Compound	Space group	Case	Method	Remark	Result
Ag2MgSnSe4	I-4	Se vacancy	r²SCAN+rVV10 with HSE06 band edges	further charges may be stable	PL band width W(300 K) for electron capture by the +1 state 0.35 eV
silicon-I	-	Zn(Si)–Fe(i)	HSE06	-	total magnetisation (charge state 0) 4 μ_B; total magnetisation (charge state -1) 3 μ_B
orthorhombic LaMnSi2(010)	Cmcm, orthorhombic	a half layer of La termination above Si	r2SCAN	-	E_vac − EF 2.29 eV
CaV0.25Fe0.75O3	Pnma	random alloy	r²SCAN+U	-	ΔHf -2.46 eV atom⁻¹